Pd_i in zircon-type ZrSiO4 was studied in r2SCAN meta-GGA (remark: this charge state isn't settled), where its Bader charge of the Pd atom in charge state +2 equals 0.81 e.